the V-Ag-Cd compound VAg₄Cd [#36] was studied in GGA-PBE, where its lattice parameter along the a axis equals 5.650 Å, its unit-cell parameter b equals 9.384 Å and its c equals 8.422 Å.